interstitial O2 in an amorphous In–Ga–Zn oxide with atomic ratio In:Ga:Zn = 1:1:2, charge -2, as a peroxide ion, with O bonded to Ga at 1.92 Å, In at 2.39 Å, and O bonded to Zn at 2.00 Å, Zn at 2.05 Å, In at 2.40 Å | DFT-r2SCAN (remark: a learned potential made the glass) | O–O bond length 1.467 Å | highest harmonic frequency from a partial Hessian of the defect atoms only 902 1/cm | ⟨q_Bader⟩ of those O atoms -0.71 e